With DFT-PBEsol, we obtain for a (110)-oriented film of InN (about 8 Å thick, with Ti for the outermost In) an electronic density of states near the Fermi level (within about 0.2 eV) of 0.487 states/eV per atom, an electron spin polarization in an energy window around EF of 59.40 % and a largest local magnetic moment (spin contribution) of 0.430 Bohr magnetons.